{"compound": "amorphous SiO2 surface model (OH coverage = 4.1 nm⁻²)", "system": "band of the Si-O stretch of OH bonded to Si (the higher in wavenumber of 2 such; 2 modes per cell) at the reacting site after the step O-H* + Hf(NEtMe)4 → O-Hf(NEtMe)3* + HNEtMe, 1.5 nm² cell", "method": "r2SCAN+rVV10", "remark": "such values missed their lab check in r2SCAN+rVV10; one small patch, and a learned potential made the glass; the product may have lower forms", "harmonic vibrational frequency (intensity-weighted average) [cm-1]": 980, "harmonic freq. (deuterated, H → D) [cm-1]": 973}